* orthorhombic BiIrS(100) surface (No. 29), thickness t = 12.3 Å: MVS electron affinity 4.3 eV
* RhAl3S6 (R-3), (11-20) surface, 6.0 Å film: rev-vdW-DF2 electron affinity 5.4 eV
* monoclinic HfO6V2(110) surface (No. 12), thickness t = 12.9 Å: HSE06 electron affinity 3.9 eV
* trigonal F2O6P2Zr (No. 164), 2D form, thickness 1 layer: vdW-DF2 electron affinity 4.4 eV
* trigonal Br6CdInTl(11-20) surface (No. 149), thickness t = 3.5 Å: r2SCAN electron affinity 3.4 eV
* In2SeS (Imm2), sheet, 2 layers: rVV10 electron affinity 5.1 eV
* CdSiSb2, (110) film, about 9 Å thick (on the ordered crystal's own axes), with Bi for the outermost Sb: r2SCAN electron affinity 4.3 eV
* monoclinic Al2Ge2O7(001) surface (No. 15), thickness t = 9.1 Å: HSE06@PBE electron affinity 3.9 eV
* monoclinic ordered ZnSe0.5Te0.5(010) surface (No. 8), thickness t = 4.1 Å: HISS electron affinity 2.8 eV
* rhombohedral InSSbSn(11-20) surface (No. 160), thickness t = 7.1 Å: LDA electron affinity 4.2 eV
* Li3TaO4 (C2/m), (010) surface, 4.6 Å film: PBEsol electron affinity 4.9 eV
* MgHfN2 (R-3m), (10-10) surface, 3.7 Å film: GAM electron affinity 3.2 eV
* tetragonal In2Se5(100) surface (No. 87), thickness t = 10.9 Å: PBEsol electron affinity 4.7 eV
* ScAsS (P4/nmm), (100) surface, 10.9 Å film: LDA electron affinity 4.7 eV
* cubic CaTiF6 (calcium fluorotitanate) (No. 225), (001) facet, thickness t = 8.2 Å: r2SCAN electron affinity 4.7 eV
* rhombohedral Al4CdSSb4(11-20) surface (No. 160), thickness t = 4.3 Å: HSE06 electron affinity 3.4 eV